Calculations on Zr4NiCu (space group I422, no. 97) with r2SCAN yield a volume per atom of 19 A^3/atom.